WSnS4 (space group Pmmn), two-dimensional crystal, 3 layers
functional: LDA
WF: 6.06 eV

Fe3Co5Pt (space group Imm2)
functional: r2SCAN
computed energy band gap: 0.00 eV

LiCl2 (space group P-1), (100) slab, 10.5 Å film
functional: PBEsol
electron affinity: 4.34 eV

Fe2Pd8Sb (space group C2/m), (110) slab, 7.6 Å film
functional: HSE06
net magnetic moment μ: 0.72 μB per atom

Rb2RuI6 (space group Fm-3m), (111) slab, 6.4 Å film
functional: PBEsol
largest local magnetic moment (spin contribution): 1.325 μ_B

Ru2ZnAl3 (space group P4/mmm), Li substituting for Zn, 1 in 4
functional: SevenNet-0 (machine-learned potential)
ΔE_sub: -0.27 eV

Ti2TaSi6 (space group C222), (001) slab, 19.6 Å film
functional: PBEsol
computed energy band gap: 0.00 eV

InBi (indium bismuthide) (space group P-6m2), (11-20) slab, 12.0 Å film
functional: AM05
computed energy band gap: 0.00 eV

Mg14ZrNi (space group P-6m2), neutral Mg vacancy (V_Mg) (next to 12 Mg), 32-atom cell, from the pure elements
functional: optPBE-vdW
remark: doubtful: it includes the strain energy of another functional's geometry
formation energy E_f: 0.66 eV

PdNi (space group P3m1), (11-20) surface, 6.6 Å film
functional: PBEsol
mean distance to the closest neighbouring atom: 2.423 Å
slab thickness d between the centres of the outermost atoms: 5.387 Å
closest atom–atom distance: 2.303 Å

NaGaBr4 (sodium tetrabromogallate) (space group Pnma), neutral Na vacancy (V_Na), 24-atom cell
functional: r²SCAN+D4
computed widest DOS gap near the Fermi level EF: 4.028 eV
computed highest occupied to lowest unoccupied eigenvalue gap: 0.000 eV

Ir2Rh (space group P4/mmm)
functional: r2SCAN
DOS within ~0.4 eV of EF: 1.020 states/eV per atom

Ti3Rh2Pt2 (space group C2/m), substitutional Al impurity at the Pt site (Al_Pt), 1 in 8
functional: r²SCAN+rVV10
ΔE_sub: 0.56 eV

LiVTiSe4 (space group Cm)
functional: PBEsol+DMFT
maximum PM-phase persistent d-shell moment: 1.630 μ_B
largest unscreened (instantaneous) d-shell local moment: 2.286 μ_B
ratio of the quasiparticle effective mass to the band mass: 2.843

AlB2-type MgB2 (space group P6/mmm), Zr substituting for Mg, 6.25% Zr
functional: r2SCAN
unit-cell parameter a: 3.075 Å
length of lattice vector c: 3.517 Å
average bond length at the dopant site (12 nearest neighbors): 2.502 Å
volumetric strain based on volume per atom: 0.669 %

In2GaTe2Se (space group I4mm), neutral Te vacancy (V_Te) (next to 4 Ga and 2 In), 30-atom cell
functional: LDA
DOS within ~0.4 eV of EF: 0.335 states/eV per atom

ZrAg2 (space group I4/mmm), (100) slab, 5.3 Å film
functional: HSEsol
WF: 4.04 eV

BaMg6Al2 (space group P4/mmm), substitutional Au impurity at the Mg site (Au_Mg) (14-fold site), 8.33% Au
functional: HSEsol
DOS within ~0.4 eV of EF: 0.380 states/eV per atom

ScRuCoP2 (space group I-4m2), (100) slab, 7.6 Å film
functional: LDA
WF: 4.67 eV

BaAg2SiSe2Te2 (space group Fmm2), (110) slab, 14.5 Å film
functional: rMS-RPBEl
remark: doubtful: it includes the strain energy of another functional's geometry
specific surface energy: 0.05 J/m^2

SnGe8Si3 (space group Pm), neutral Ge vacancy (V_Ge) (site 5 of 8), 24-atom cell, from the pure elements
functional: r2SCAN
remark: doubtful: a label or description may not fit the structure that was computed
formation energy E_f: 1.67 eV

RbScS2 (space group R-3m), (11-20) slab, 11.4 Å film
functional: PBEsol
electron affinity: 2.53 eV

Cu3AsSe4 (space group P-43m), Sb substituting for As, 1 in 8
functional: LDA
remark: doubtful: it includes the strain energy of another functional's geometry
ΔE_sub: -0.16 eV

Pd6AlSn2 (space group P-62m), substitutional Zn impurity at the Sn site (Zn_Sn), 16.7% Zn
functional: r²SCAN+SOC
DOS within ~0.4 eV of EF: 0.375 states/eV per atom

Li2WF6 (space group P-31m), neutral O interstitial (O_i), 27-atom cell
functional: r2SCAN
DOS within ~0.4 eV of EF: 0.574 states/eV per atom

Mo2Sb3 (space group C2/m), (100) slab, 11.8 Å film
functional: r²SCAN+SOC
DOS within ~0.2 eV of EF: 0.449 states/eV per atom

Na3LuCl6 (space group R-3), neutral Cl self-interstitial (Cl_i), 30-atom cell, from the pure elements
functional: HSE06
remark: doubtful: it includes the strain energy of another functional's geometry
formation energy E_f: 0.98 eV

MgBeSe2 (space group Cm), substitutional As impurity at the Se site (As_Se) (next to 1 Be), 1 in 24
functional: r2SCAN
ΔE_sub: 2.71 eV

Cu3Au-type VIr3
functional: SG4
DOS within ~0.4 eV of EF: 0.673 states/eV per atom

Mg3Zn2 (space group Immm), (100) slab, 6.6 Å film
functional: LDA
specific surface energy: 0.96 J/m^2

BaSr3O8 (space group Immm)
functional: r²SCAN+D3(BJ)
E_form: -2.13 eV per atom

InAlAsSb (space group Pmn21), (110) surface, 3.7 Å film
functional: N12-SX
computed minimum vertical band gap: 2.443 eV